(11$\bar{2}$0) Mn$_{2}$SeTe surface (R3m, #160), 8.5 Å thick film by PET-OMat-S (machine-learned potential) (remark: not the ground state) -> surface energy 0.3 J/m²
(100) Sn$_{2}$TiZr surface (Pmn2$_{1}$, #31), 8.5 Å thick film by DFT-r2SCAN (remark: doubtful: it includes the strain energy of another functional's geometry) -> surface energy 1.1 J/m²
Ag (Fm-3m), (111) surface, 4.8 Å film by EAM (force field) -> surface energy 0.6 J/m² [observed: Ag (Fm-3m): mean surface energy 1.14 J/m² (crystal-vapour)]
(110) Zn$_{2}$FeNb surface (P4/mmm, #123), 7.7 Å thick film by MACE-MPA-0 (machine-learned potential) -> surface energy 1.5 J/m²
Hf4ZrC5 (C2/m), (110) surface, 6.2 Å film by DFT-PBEsol -> surface energy 3.8 J/m²
(010) PtHfSi surface (Pnma, #62), 3.9 Å thick film by DFT-PBE (remark: doubtful: it includes the strain energy of another functional's geometry) -> surface energy 2.1 J/m²
(010) Ta$_{2}$AsP surface (Imm2, #44), 6.8 Å thick film by DFT-PBEsol (remark: doubtful: it includes the strain energy of another functional's geometry) -> surface energy 2.7 J/m²
AgTcO$_{4}$ (silver pertechnetate) (I4$_{1}$/a, #88), (001) surface, 11.1 Å thick film by WC (remark: doubtful: it includes the strain energy of another functional's geometry) -> surface energy 0.1 J/m²
WMo3 (Cmmm), (010) surface, 11.1 Å film by WC (remark: doubtful: it includes the strain energy of another functional's geometry) -> surface energy 3.3 J/m²
B2 TiZn (Pm-3m), (110) surface, 10.9 Å film by DFT-PBEsol -> surface energy 2.1 J/m²
(11$\bar{2}$0) WTaC surface (P3m1, #156), 7.7 Å thick film by PET-MAD-S 1.6 (machine-learned potential) -> surface energy 3.8 J/m²
(11$\bar{2}$0) AlScN$_{2}$ surface (P3m1, #156), 5.0 Å thick film by DFT-PBE (remark: doubtful: it includes the strain energy of another functional's geometry) -> surface energy 1.7 J/m²